First-principles data

amorphous indium-gallium oxide (2:1 In:Ga), In atom (bonded to 6 O at 2.10 to 2.39 Å), sample 2, generated by quenching, no defect introduced; DFT-r2SCAN (remark: such values missed their lab check, which had only other elements; a learned potential made the glass); ¹¹⁵In NQCC (C_Q): 212 MHz; EFG asymmetry parameter η: 0.82
InGaZnO$_4$ in the amorphous phase, In atom (neighbours O at 2.08, 2.22, 2.23 and 2.36 Å; H at 1.72 Å; nearest metal Zn at 2.93 Å; 1.72 Å from the defect) at an O vacancy holding two H (charge 0; as two H on metals; the missing O was bonded to 1 In and 2 Ga; nearest metals Ga at 2.0 Å, Ga at 2.0 Å, In at 2.4 Å, Zn at 2.9 Å and Zn at 3.0 Å); LAK on r2SCAN geometries (remark: such values missed their lab check, which had only other elements; a learned potential made the glass); ¹¹⁵In NQCC (C_Q): -426 MHz; EFG asymmetry parameter η: 0.28